Hf2SnS3Se3 (space group P3m1) / HSE06 / theoretical band-gap energy: 0.90 eV
Ga2AlNAs2 (space group Cm) / HSE06 (remark: doubtful) / theoretical band-gap energy: 0.20 eV
NbCu2 (space group I4/mmm) / HSE06 / theoretical band-gap energy: 0.00 eV
Ba2LaNbO6 (space group C2/m), +2% uniaxial strain along [010], other dimensions held / HSE06 / theoretical band-gap energy: 4.53 eV
LaAuZn2Ga (space group Imm2) / optB88-vdW / theoretical band-gap energy: 0.00 eV
ordered BeBr1.5I0.5 (space group P1) / RS-DDH / theoretical band-gap energy: 7.47 eV
InGa4Al2As7 (space group R3m), on the lattice of InGa4Al2P7 / r2SCAN / theoretical band-gap energy: 1.17 eV
InGa3AsSb3 (space group Cm) / TPSS / theoretical band-gap energy: 0.00 eV
CsNa2Bi (space group Pmmn) / HSE06 / theoretical band-gap energy: 0.38 eV
4Hb-tantalum disulfide (space group P63/mmc), +1% biaxial strain in the (0001) plane, other dimensions held / r2SCAN+D3(BJ) / theoretical band-gap energy: 0.00 eV
ordered ZnS0.25Se0.75 (space group P-43m), at 6 GPa / PBEsol / theoretical band-gap energy: 1.69 eV
Li2NaInCl6 (space group R3), -1.6% biaxial strain in the (10-10) plane / CAM-B3LYP / theoretical band-gap energy: 8.11 eV
HfSnO4 (space group Cmmm), at 6 GPa / r2SCAN / theoretical band-gap energy: 3.26 eV
CrPt4Pd (space group Pmmm) / BLYP / theoretical band-gap energy: 0.00 eV
m-hafnia, +1.5% shear strain between [100] and [010] / r2SCAN+SOC / theoretical band-gap energy: 4.59 eV [experimental value: unstrained HfO2 (monoclinic, P21/c): band gap = 6.0 eV (approximate)]
Pb3Sn2S2Se3 (space group R3m), -1.5% biaxial strain in the (11-20) plane, other dimensions held / HSE06 (remark: doubtful: the gap is so narrow that the bands may be crossed or inverted) / theoretical band-gap energy: 0.14 eV